formula & symmetry & case & method & result \\
\hline
(010) CsNa2H2F surface & Immm, no. 71 & thickness t = 9.2 Å & GGA-PBEsol & EA 0.82 eV \\
(111) L12 TiIr3 surface & - & thickness t = 6.6 Å & r²SCAN & average nearest-neighbor distance ⟨d_NN⟩ 2.653 angstrom; z_max − z_min of the slab's atomic positions 4.303 angstrom; shortest nearest-neighbor distance 2.650 angstrom \\
caesium metaphosphate & Pnma, no. 62 & neutral vacant oxygen site (2-fold site), supercell size: 40 atoms & r²SCAN & mean outward relaxation of the nearest neighbours around the defect -0.293 angstrom; largest displacement of a host atom 0.549 angstrom \\
Ta4Nb4Ru & I4/mmm, no. 139 & - & r²SCAN & E_f -0.11 eV per atom \\